First-principles data

MS-PBEl run on Ge2Te3, Al_Ge (4-fold site) in a sheet, 25% Al substitution finished: WF = 4.9 eV
GGA-PBEsol run on magnesium mercury sulfide (MgHgS2) (space group #166), Sb_S, substitution level 1/14 finished: net spin magnetisation per cell = 0.999 Bohr magnetons, highest spin magnetic moment among all atomic sites = 0.264 Bohr magnetons